Simulation summary

## Au2CrO2 (space group P-3m1)
DFT-HSE06 results
formation energy: -1.11 eV/atom